compound	space group	system	method	remark	result
Ba1 Cl1 P1 Sr1	R3m	-	optB88-vdW	-	compression modulus 35 GPa
Au2 Pt1 Sc1	P4/mmm	at the lattice parameters of ScPtPd$_{2}$	PBEsol	-	compression modulus 265 GPa
Co1 Ti8	I4/mmm	under 12 GPa pressure	PBEsol	-	near-Fermi-level density of states (DOS, window half-width ≈ 0.2 eV) 1.484 states/eV per atom
C$_{4}$H$_{5}$BrClN$_{3}$	P$\bar{1}$	+1.5% (001) biaxial strain	rVV10	-	energy relative to the unstrained structure 0.462 meV atom⁻¹; mean in-plane stress σ$_{∥}$ (positive = tensile) 0.383 GPa
Ga1 N1 Ti3	Cmcm	-	r²SCAN	-	near-Fermi-level density of states (DOS, window half-width ≈ 0.2 eV) 0.556 states/eV per atom; modulus of rigidity (Hill average) 114.8 GPa; Young's modulus E in the Hill approximation 280.3 GPa; polycrystalline Poisson's ratio ν (Hill average) 0.220; longitudinal acoustic velocity (polycrystalline average) 7.578 km/s; isotropic aggregate V$_{S}$ 4.539 km/s
C$_{4}$H$_{6}$N$_{6}$O$_{3}$	C2/c	-	rVV10	doubtful	directional harmonic mean hole mass ⟨1/m$_{h}$*⟩⁻¹ 4.383 mₑ
Ba1 O3 Zn2	Immm	-	LDA	-	volume per atom 12.7 Å^3/atom
Ba2 O5 Pd3	Cmmm	under 5 GPa pressure	r²SCAN	-	volume per atom 15.2 Å^3/atom